Calculated properties

With DFT-HSE06, we obtain for CdMg2Se5Zn2 (space group I-4m2, no. 119) (uniaxially strained by +1.2% along [100]) a c-axis length of 29.32 Å, a ρ_calc of 4.455 g/cc, a mean NN distance of 2.536 Å, a shortest Mg nearest-neighbour distance of 2.560 Å, a maximum first-shell Mg–neighbour separation r_max of 2.571 Å and a mean lateral strain ε_lat of -0.381 %.
With DFT-r2SCAN, we obtain for Al2GaPd3Zr3 (space group Amm2, no. 38) (ordered, space group Amm2, 50% unlike pairs) an optical reflectance for 589 nm light of 57.27 %, a refractive index n (λ = 589 nm) of 3.720, an optical constant k at λ = 589 nm of 3.542, a refractive index n (λ = 193 nm) of 1.416 and an optical constant k at λ = 193 nm of 2.011.